| Compound | System | Theory | Remark | Smallest-magnitude principal value of the ¹⁷⁷Hf hyperfine tensor [MHz] | ¹⁷⁷Hf A-tensor eigenvalue of intermediate magnitude [MHz] | ¹⁷⁷Hf A-tensor eigenvalue of largest magnitude [MHz] |
|---|---|---|---|---|---|---|
| monoclinic HfO2 | Ca_Hf-W_Hf pair, charge +1, spin 1/2, about C1 symmetry, nucleus: Hf with 7 O at 2.05 to 2.26 Å, 3.78 Å from the atom with the most spin | HSE06 | this charge is never the stable one; the isotropic part lacks core polarization | -2.99 | -3.11 | -3.20 |